Computed values

When a neutral nickel vacancy (VNi) (site 2 of 3) in RuCo2Ni3Al6 [I4mm, no. 107] (24-atom supercell) is calculated with r2SCAN, the average outward relaxation of the first-neighbor shell around the defect is -0.009 angstrom and the displacement d_max of the most displaced host atom is 0.044 angstrom.
When the (100) surface of NbAs2 [C2/m] (4.1 Å film) is calculated with LDA, the electron work function is 5.16 eV.
When an antimony atom occupying a selenium lattice site (SbSe) in SrGa2Se2Te2 [Cccm, no. 66] (1-in-8 replacement) is calculated with HSE06, the calculated largest gap near EF is 1.040 eV, the calculated energy separation between the highest filled and lowest empty states is 1.040 eV, the total spin magnetic moment of the cell is 1 Bohr magnetons and the largest local spin magnetic moment μ_spin is 0.327 Bohr magnetons.
We ran r2SCAN on CoNi2Ga6 [P-3m1, no. 164] and found that its lattice constant a is 3.998 angstrom, its c-axis length is 9.614 angstrom, its theoretical density is 7.419 g/cc, its mean NN distance is 2.423 angstrom and its shortest nearest-neighbor distance is 2.410 angstrom.
We ran r2SCAN on Ca2RuZn6 [P-3m1, no. 164] and found that its ΔHf is -0.22 eV per atom.
We ran r2SCAN+SOC on a neutral Y vacancy (4-fold site) in Y5Rh2Pt [Fmmm] (32-atom cell) and found that its density of states N(E) averaged over approximately EF ± 0.4 eV is 0.751 states/eV per atom.
We ran HLE16 on Cs2SrSn2S4 (110) [C2/m, no. 12] (7.9 Å thick layer) and found that its conduction band minimum below the vacuum level is 2.89 eV.
When neutral interstitial germanium (Ge_i) in SrCaCuGe2Si [Fmmm, no. 69] (24-atom supercell, elemental reference states) is calculated with HSE06 (remark: doubtful: it includes the strain energy of another functional's geometry), the defect formation enthalpy ΔHf is 1.94 eV.
When Tl2CrF6 (11-20) [P-3m1, no. 164] (8.7 Å thick layer) is calculated with PBEsol, the E_surf is 0.19 J/m².
When TiTaAlN (11-20) [P-6m2, no. 187] (4.5 Å thick layer) is calculated with HSE06, the electron work function is 3.70 eV.
We ran MACE-MPA-0 (machine-learned potential) on a gallium atom occupying a niobium lattice site (GaNb) in M-yttrium niobate (1-in-4 replacement) and found that its substitution energy is 6.82 eV.
We ran PBEsol on a neutral magnesium-on-gold antisite (MgAu) (next to 3 In and 6 Mg) in MgAuIn [P-62m, no. 189] (27-atom supercell, elemental reference states) and found that its defect formation enthalpy ΔHf is 1.10 eV.
When a neutral sulfur vacancy (VS) in CuIn2S2Se2 [C2, no. 5] (35-atom supercell) is calculated with r2SCAN+D3(BJ)-ATM, the density of states N(E) averaged over approximately EF ± 0.4 eV is 0.578 states/eV per atom.
When the (101) surface of CoCu8 [I4/mmm] (9.7 Å film) is calculated with HSE06 (remark: doubtful: it includes the strain energy of another functional's geometry), the E_surf is 1.55 J/m².
We ran r2SCAN on VNi12Ga3 [P4/mmm, no. 123] (remark: doubtful) and found that its ΔHf is -0.28 eV per atom.
When a neutral Cd vacancy (site 4 of 4) in Cd6Se5Te [Pmm2] (24-atom cell) is calculated with HSE06 (remark: doubtful: the moment doesn't fit the electron count, so bands are partly filled on this k-mesh), the calculated largest gap near EF is 1.070 eV, the calculated energy separation between the highest filled and lowest empty states is 0.000 eV, the total spin magnetic moment of the cell is 1.5 Bohr magnetons and the largest local spin magnetic moment μ_spin is 0.271 Bohr magnetons.
When Ca3Mg2In3 (010) [Immm, no. 71] (12.3 Å thick layer) is calculated with PET-OMAD-S (machine-learned potential), the E_surf is 0.59 J/m².
When an indium atom occupying a tin lattice site (InSn) (site 2 of 2) in Zr2Sn3S10 [P-3m1, no. 164] (1-in-9 replacement) is calculated with SevenNet-0+D3(BJ) (machine-learned potential), the substitution energy is 0.27 eV.
We ran r2SCAN on Co substituting for Ru in TiRu2Ni2Al3 [Amm2] (12.5% Co) and found that its density of states N(E) averaged over approximately EF ± 0.4 eV is 0.453 states/eV per atom.
We ran TASK on an iridium atom occupying an indium lattice site (IrIn) in chalcopyrite silver indium sulfide (1-in-8 replacement) (remark: doubtful: the moment doesn't fit the electron count, so bands are partly filled on this k-mesh) and found that its total spin magnetic moment of the cell is 0.662 Bohr magnetons and its largest local spin magnetic moment μ_spin is 0.394 Bohr magnetons.
We ran r2SCAN on the (100) surface of La2Pd2Ge [P4/mbm] (11.3 Å film) and found that its mean NN distance is 2.803 angstrom, its film thickness (nucleus to nucleus) is 10.06 angstrom and its shortest nearest-neighbor distance is 2.619 angstrom.
When CaAg2GaS4 (100) [I-42m, no. 121] (16.9 Å thick layer) is calculated with HSE06 (remark: doubtful: it includes the strain energy of another functional's geometry), the E_surf is 0.33 J/m².
We ran HSE06 on Sc2Rh3Ga (10-10) [P-3m1, no. 164] (11.4 Å thick layer) and found that its density of states N(E) averaged over approximately EF ± 0.2 eV is 0.341 states/eV per atom.
When a carbon atom occupying a nitrogen lattice site (CN) (site 5 of 7) in InGa2Al4N7 [R3m, no. 160] (1-in-21 replacement) is calculated with PBEsol (remark: doubtful: the moment doesn't fit the electron count, so bands are partly filled on this k-mesh), the total spin magnetic moment of the cell is 0.750 Bohr magnetons and the largest local spin magnetic moment μ_spin is 0.259 Bohr magnetons.